The (11-20) surface of rhombohedral Al5Ni2Rh2Ir in R3m (film 8.3 angstroms in thickness) was studied in HSE06 hybrid DFT (remark: doubtful: it includes the strain energy of another functional's geometry), where its specific surface energy equals 1.83 J m⁻².
Within DFT-LDA, the (010) surface of orthorhombic PdRbCsSe2 in Imm2 (film 19.0 angstroms in thickness) is found to have an EA of 3.77 eV.